Formula & Space group & observed & Method & Result \\
\hline
Mg$_2$ZnTe$_3$ & Cc & - & r²SCAN+rVV10 & density 4.35 g/cm3; E$_{hull}$ (compound itself excluded from the hull) 14 meV per atom; E$_{coh}$ 2.97 eV/atom \\
ScHf & Pmma & - & r²SCAN & density 8.03 g/cm3; E$_{hull}$ (compound itself excluded from the hull) 53 meV per atom; E$_{coh}$ 5.17 eV/atom; total density of states (TDOS) at E$_F$ 1.28 per eV per atom \\
Ba$_3$Hf$_2$O$_7$ & I4/mmm & - & r²SCAN & density 7.70 g/cm3; E$_{hull}$ (compound itself excluded from the hull) -1 meV per atom; E$_{coh}$ 6.75 eV/atom \\
MnAl$_2$Si & P6$_3$/mmc & - & r²SCAN & density 4.17 g/cm3; E$_{hull}$ (compound itself excluded from the hull) 58 meV per atom; E$_{coh}$ 3.96 eV/atom; total density of states (TDOS) at E$_F$ 0.30 per eV per atom \\
Li$_2$AgGa & F-43m & - & r²SCAN & density 5.23 g/cm3; E$_{hull}$ (compound itself excluded from the hull) 7 meV per atom; E$_{coh}$ 2.50 eV/atom; total density of states (TDOS) at E$_F$ 0.30 per eV per atom \\
BaPd$_2$Sn & Pmmn & - & r²SCAN & density 7.49 g/cm3; E$_{hull}$ (compound itself excluded from the hull) -34 meV per atom; E$_{coh}$ 4.11 eV/atom; total density of states (TDOS) at E$_F$ 0.62 per eV per atom \\
forsterite (Mg2SiO4) & Pnma & density 3.2 g/cm³ (forsterite, specific gravity) & r²SCAN & density 3.23 g/cm3; E$_{hull}$ (compound itself excluded from the hull) -28 meV per atom; E$_{coh}$ 5.86 eV/atom \\
Lu$_5$Ge$_3$ & P6$_3$/mcm & - & r²SCAN & density 9.97 g/cm3; E$_{hull}$ (compound itself excluded from the hull) -65 meV per atom; E$_{coh}$ 5.03 eV/atom; total density of states (TDOS) at E$_F$ 0.43 per eV per atom \\
BiSbO$_4$ & P-1 & - & r²SCAN & density 8.13 g/cm3; E$_{hull}$ (compound itself excluded from the hull) 31 meV per atom; E$_{coh}$ 4.15 eV/atom \\
Ti$_5$CuBi$_3$ & P6$_3$/mcm & - & revTPSS & density 9.36 g/cm3; total density of states (TDOS) at E$_F$ 0.56 per eV per atom \\
CuGaTeS & I2$_1$2$_1$2$_1$ & - & r²SCAN & density 5.35 g/cm3; E$_{hull}$ (compound itself excluded from the hull) 66 meV per atom; E$_{coh}$ 3.45 eV/atom \\
Zn$_4$TeSe$_3$ & P-43m & - & r²SCAN+rVV10 & density 5.46 g/cm3; E$_{hull}$ (compound itself excluded from the hull) 20 meV per atom; E$_{coh}$ 2.90 eV/atom \\
La$_9$In$_3$C$_2$ & P-3m1 & - & r²SCAN & density 6.38 g/cm3; E$_{hull}$ (compound itself excluded from the hull) -21 meV per atom; E$_{coh}$ 4.61 eV/atom; total density of states (TDOS) at E$_F$ 0.53 per eV per atom \\
ZrSeBr & Pmmn & - & rev-vdW-DF2 & density 5.44 g/cm3; E$_{hull}$ (compound itself excluded from the hull) -4 meV per atom; total density of states (TDOS) at E$_F$ 0.44 per eV per atom \\
CaAl$_2$SnAs$_4$ & I-42m & - & r²SCAN+rVV10 & density 3.98 g/cm3; E$_{hull}$ (compound itself excluded from the hull) 155 meV per atom; E$_{coh}$ 3.69 eV/atom \\
AcIr$_3$Zn$_2$ & P6/mmm & - & r²SCAN & density 14.47 g/cm3; E$_{hull}$ (compound itself excluded from the hull) -7 meV per atom; E$_{coh}$ 5.14 eV/atom; total density of states (TDOS) at E$_F$ 0.58 per eV per atom \\
Sc2PdGe & P21/m & - & r²SCAN & density 5.83 g/cm3; E$_{hull}$ (compound itself excluded from the hull) 14 meV per atom; E$_{coh}$ 4.92 eV/atom; total density of states (TDOS) at E$_F$ 0.17 per eV per atom \\
HfNi2Si2 & I4/mmm & - & r²SCAN & density 8.76 g/cm3; E$_{hull}$ (compound itself excluded from the hull) -8 meV per atom; E$_{coh}$ 5.78 eV/atom; total density of states (TDOS) at E$_F$ 0.47 per eV per atom \\
Pb$_3$O$_4$ & Pbam & Pb3O4 (minium, P42/mbc): density 9100 kg/m³; Pb3O4 (tetragonal, P42/mbc): cohesive energy 3.3927 eV per atom (0 K) & r²SCAN & density 9.55 g/cm3; E$_{hull}$ (compound itself excluded from the hull) 35 meV per atom; E$_{coh}$ 3.96 eV/atom \\
BaAgSeF & P4/nmm & - & r²SCAN & density 6.34 g/cm3; E$_{hull}$ (compound itself excluded from the hull) -54 meV per atom; E$_{coh}$ 4.35 eV/atom \\
Cu2BeSnS4 & I-42m & - & r²SCAN & density 4.34 g/cm3; E$_{hull}$ (compound itself excluded from the hull) 26 meV per atom; E$_{coh}$ 3.94 eV/atom \\
La$_4$InSb$_2$ & I-42d & - & r²SCAN+rVV10 & density 6.59 g/cm3; E$_{hull}$ (compound itself excluded from the hull) 21 meV per atom; E$_{coh}$ 4.67 eV/atom; total density of states (TDOS) at E$_F$ 0.86 per eV per atom \\
Pm5Ag3 & P4/mmm & - & r²SCAN & density 7.75 g/cm3; E$_{hull}$ (compound itself excluded from the hull) 9 meV per atom; total density of states (TDOS) at E$_F$ 0.80 per eV per atom \\
Fe$_3$AlSi$_2$ & P6/mmm & - & r²SCAN & density 5.15 g/cm3; E$_{hull}$ (compound itself excluded from the hull) 84 meV per atom; E$_{coh}$ 4.69 eV/atom; total density of states (TDOS) at E$_F$ 0.28 per eV per atom \\